Calculated properties

We ran scalar-relativistic r²SCAN on the isolated neutral Be–I diatomic system (lowest electronic state found, the interaction energy over the bare nuclei's repulsion) (remark: not checked against measurements) and found that its screening function at an interatomic distance of 1 Å is 0.0166, its screening function at an interatomic distance of 1.1 Å is 0.0124, its screening function at an interatomic distance of 1.2 Å is 0.00897, its screening function at an interatomic distance of 1.3 Å is 0.00617, its screening function at an interatomic distance of 1.4 Å is 0.00393 and its screening function at an interatomic distance of 1.5 Å is 0.00217.
We ran scalar-relativistic r²SCAN on the isolated neutral N–Sb diatomic system (lowest electronic state found, the interaction energy over the bare nuclei's repulsion) (remark: not checked against measurements) and found that its screening function at an interatomic distance of 1.6 Å is -0.000593 and its screening function at an interatomic distance of 1.8 Å is -0.00115.
When the isolated neutral Ti–In diatomic system (lowest electronic state found, the interaction energy over the bare nuclei's repulsion) is calculated with scalar-relativistic r²SCAN (remark: not checked against measurements; r2SCAN's free Ti atom has a configuration that isn't the lowest in CCSD(T)), the screening function at an interatomic distance of 1.6 Å is 0.00143, the screening function at an interatomic distance of 1.8 Å is 0.000694, the screening function at an interatomic distance of 2 Å is 0.000235, the screening function at an interatomic distance of 2.2 Å is -2.89e-05 and the screening function at an interatomic distance of 2.4 Å is -0.000169.
We ran scalar-relativistic r²SCAN on the isolated neutral Ga–Pb diatomic system (lowest electronic state found, the interaction energy over the bare nuclei's repulsion) (remark: not checked against measurements; lacks spin-orbit coupling, which matters here) and found that its screening function at an interatomic distance of 1.8 Å is 0.000241, its screening function at an interatomic distance of 2 Å is 5.75e-05, its screening function at an interatomic distance of 2.2 Å is -5.73e-05 and its screening function at an interatomic distance of 2.4 Å is -0.000122.
We ran scalar-relativistic r²SCAN on the isolated neutral Be–Ru diatomic system (lowest electronic state found, the interaction energy over the bare nuclei's repulsion) (remark: not checked against measurements) and found that its screening function at an interatomic distance of 0.4 Å is 0.114, its screening function at an interatomic distance of 0.45 Å is 0.0924, its screening function at an interatomic distance of 0.5 Å is 0.0755, its screening function at an interatomic distance of 0.6 Å is 0.0519, its screening function at an interatomic distance of 0.7 Å is 0.0360 and its screening function at an interatomic distance of 0.8 Å is 0.0246.
We ran scalar-relativistic r²SCAN on the isolated neutral Ne–Pd diatomic system (lowest electronic state found, the interaction energy over the bare nuclei's repulsion) (remark: not checked against measurements) and found that its screening function at an interatomic distance of 1.8 Å is 0.000423, its screening function at an interatomic distance of 2 Å is 0.000173, its screening function at an interatomic distance of 2.2 Å is 6.47e-05, its screening function at an interatomic distance of 2.4 Å is 1.76e-05 and its screening function at an interatomic distance of 2.6 Å is -3.1e-06.
When an isolated pair of neutral Zn and Sn atoms (lowest electronic state found, the interaction energy over the bare nuclei's repulsion) is calculated with scalar-relativistic r²SCAN (remark: not checked against measurements), the screening function at an interatomic distance of 0.3 Å is 0.128, the screening function at an interatomic distance of 0.35 Å is 0.100, the screening function at an interatomic distance of 0.4 Å is 0.0806, the screening function at an interatomic distance of 0.45 Å is 0.0648, the screening function at an interatomic distance of 0.5 Å is 0.0512 and the screening function at an interatomic distance of 0.6 Å is 0.0330.
When an isolated pair of neutral Co and In atoms (lowest electronic state found, the interaction energy over the bare nuclei's repulsion) is calculated with scalar-relativistic r²SCAN (remark: not checked against measurements; r2SCAN's free Co atom has a configuration that isn't the lowest in CCSD(T)), the screening function at an interatomic distance of 1 Å is 0.00792, the screening function at an interatomic distance of 1.1 Å is 0.00561, the screening function at an interatomic distance of 1.2 Å is 0.00393, the screening function at an interatomic distance of 1.3 Å is 0.00270, the screening function at an interatomic distance of 1.4 Å is 0.00185 and the screening function at an interatomic distance of 1.5 Å is 0.00125.
When the isolated neutral Na–Sc diatomic system (lowest electronic state found, the interaction energy over the bare nuclei's repulsion) is calculated with scalar-relativistic r²SCAN (remark: not checked against measurements), the screening function at an interatomic distance of 0.125 Å is 0.430, the screening function at an interatomic distance of 0.15 Å is 0.377, the screening function at an interatomic distance of 0.2 Å is 0.289, the screening function at an interatomic distance of 0.25 Å is 0.226, the screening function at an interatomic distance of 0.3 Å is 0.182 and the screening function at an interatomic distance of 0.35 Å is 0.152.
When the isolated neutral S–Tl diatomic system (lowest electronic state found, the interaction energy over the bare nuclei's repulsion) is calculated with scalar-relativistic r²SCAN (remark: not checked against measurements), the screening function at an interatomic distance of 0.7 Å is 0.0236, the screening function at an interatomic distance of 0.8 Å is 0.0163 and the screening function at an interatomic distance of 0.9 Å is 0.0113.
When the isolated neutral Ni–Cd diatomic system (lowest electronic state found, the interaction energy over the bare nuclei's repulsion) is calculated with scalar-relativistic r²SCAN (remark: not checked against measurements), the screening function at an interatomic distance of 0.3 Å is 0.131, the screening function at an interatomic distance of 0.35 Å is 0.103, the screening function at an interatomic distance of 0.4 Å is 0.0818, the screening function at an interatomic distance of 0.45 Å is 0.0663, the screening function at an interatomic distance of 0.5 Å is 0.0534 and the screening function at an interatomic distance of 0.6 Å is 0.0336.
We ran scalar-relativistic r²SCAN on the isolated neutral C–Ba diatomic system (lowest electronic state found, the interaction energy over the bare nuclei's repulsion) (remark: not checked against measurements) and found that its screening function at an interatomic distance of 1.6 Å is 0.000196, its screening function at an interatomic distance of 1.8 Å is -0.000609 and its screening function at an interatomic distance of 2 Å is -0.00110.